{"formula": "ZnLiRbS2", "sg": "F222, orthorhombic", "xc": "evGW0@r2SCAN", "computed electronic band gap [eV]": 4.5}
{"formula": "TiRhPtAu", "sg": "I-4m2", "case": "Li substituting for Au, 1 in 8", "xc": "rMS-RPBEl", "density of electronic states g(E) within roughly 0.4 eV on either side of the Fermi level [states/eV per atom]": 0.559}
{"formula": "Y3RhAg2Ga3", "sg": "P-62m", "xc": "MACE-MPA-0 (machine-learned potential)", "bulk elastic modulus [GPa]": 77}
{"formula": "NiPt4Co4", "sg": "I4/mmm, tetragonal", "case": "(110) facet, 11.2 Å slab", "xc": "GAM", "workfunction [eV]": 4.8}
{"formula": "NiPt9Ta2", "sg": "P4/mmm, tetragonal", "case": "V_Ta[0] defect, 24-atom supercell, referenced to the pure elements", "xc": "PBEsol", "ΔE_f [eV]": 3.4}
{"formula": "Ga4BAs3Sb2", "sg": "R3m, rhombohedral", "xc": "r2SCAN+SOC", "cell volume per atom [Å3/atom]": 23}
{"formula": "Co2YSi2", "sg": "I4/mmm, tetragonal", "xc": "PBEsol", "cell volume per atom [Å3/atom]": 14}
{"formula": "Zn4RuHf5", "sg": "P4/mmm, tetragonal", "case": "Zr_Hf defect (site 1 of 3), 1 out of 20", "xc": "r2SCAN", "lattice constant a [Å]": 3.261, "lattice constant c [Å]": 16.48, "mean dopant-site bond length (CN = 8) [Å]": 2.866, "atomic volume change ΔΩ/Ω_0 [%]": 0.199}
{"formula": "CdYbNa2Sb2", "sg": "Pmc2_1, orthorhombic", "case": "Ag_Cd defect, 1 out of 4", "xc": "PBEsol", "remark": "doubtful", "total magnetic moment per cell [μ_B]": 0.206, "maximum site-projected spin moment [μ_B]": 0.049}
{"formula": "TiAg2Al9", "sg": "P4/mmm", "case": "neutral Al vacancy (site 1 of 4), 48-atom cell", "xc": "HSE06", "density of electronic states g(E) within roughly 0.4 eV on either side of the Fermi level [states/eV per atom]": 0.320}
{"formula": "Cs2K2CdP2", "sg": "R-3m", "case": "(11-20) surface, 8.6 Å film", "xc": "PBEsol", "ionisation energy [eV]": 2.7}
{"formula": "Ga6Ti5Hf", "sg": "Immm, orthorhombic", "case": "(001) facet, 11.9 Å slab", "xc": "HSE06", "computed electronic band gap [eV]": 0.0}